First-principles data

Compound, Space group, System, Method, Remark, Result
ytterbium nickel phosphide YbNi2P2, I4/mmm, "(100) surface plane, 9.6 Å thick layer", DFT-HSE06, doubtful: it includes the strain energy of another functional's geometry, γ_surf 1.4 J m⁻²
yttrium boride YB6, Pm-3m, "P on the B site, 1 in every 48 substituted", DFT-PBEsol, doubtful, substitution energy E_sub 3.1 eV